DFT results

| Compound | System | Functional | Remark | Rh 3d5/2 binding energy (referenced to the Fermi level, calibrated to one measured line) [eV] | Rhodium 3d5/2 core-electron binding energy shift (ΔCEBE) from the same level in the substrate [eV] |
|---|---|---|---|---|---|
| bare Rh(111) | surface Rh atom (bonded to 9 Rh, and to N of the adsorbate; 0.1 Å above the adsorbate-free surface's top heavy atom; one of 3 alike) beside the adsorbed product of the step N2H4 → NHNH2* + H* (N2H4 dissociates at a bond to H), coverage 1.01 per nm² | PBEsol ΔSCF on r2SCAN+rVV10 geometries | the product may have lower forms | 307.12 | -0.10 |